* LiNa$_{3}$Cl$_{3}$Br [P4/mmm, tetragonal]: DFT (PBEsol) orientationally averaged effective hole mass (harmonic average) 1.174 m₀, arithmetic mean of the Voigt and Reuss shear moduli 15.48 GPa, aggregate Young's modulus Y (VRH) 38.77 GPa, maximum zone-centre phonon frequency ω$_{max}$ of the modelled cell 214.5 cm-1, polycrystalline Poisson's ratio ν (Hill average) 0.253, isotropic aggregate V$_{P}$ 4.331 km/s
* hexagonal Co$_{3}$N, -0.75% strain applied along the [0001] axis: MACE-MPA-0 (machine-learned potential) cell volume per atom 9.4 Å^3/atom
* ordered In$_{0.25}$Al$_{0.75}$N [Amm2, orthorhombic]: MACE-MPA-0 (machine-learned potential) cell volume per atom 11.8 Å^3/atom
* BaSrSe2O6 [R-3], ε_[1-100] = +1%, uniaxial: r2SCANh computed E$_{g}$ 5.49 eV
* GaAl$_{3}$Ag$_{4}$Zr$_{4}$ [Imm2, orthorhombic]: HSE06 hybrid DFT cell volume per atom 18.6 Å^3/atom
* AuLi$_{2}$I [Fm$\bar{3}$m, cubic]: LDA (VWN) (remark: doubtful: the gap is so narrow that the bands may be crossed or inverted) computed min. direct gap 0.070 eV
* ordered Sn$_{0.375}$Ge$_{0.25}$Si$_{0.375}$ [P3m1, trigonal]: HSE06 hybrid DFT (remark: without LO-TO splitting) top zone-centre optical mode 380 cm-1
* Al$_{2}$GaInLa [Cmcm, orthorhombic]: rev-vdW-DF2 electronic density of states near the Fermi level (within about 0.4 eV) 0.474 states/eV per atom
* RhRuFeGe [F$\bar{4}$3m, cubic]: HSE06 hybrid DFT compression modulus 238 GPa
* KTlSeS [Ima2]: DFT (PBEsol) cell volume per atom 27.0 Å^3/atom
* IrNaK$_{2}$H$_{6}$ [Fm$\bar{3}$m, cubic], biaxially strained by -1.6% in the (110) plane: r2SCAN meta-GGA cell volume per atom 12.6 Å^3/atom
* AgHg2ScSe3S [Cm]: GW (G0W0 from r2SCAN) computed E$_{g}$ 1.53 eV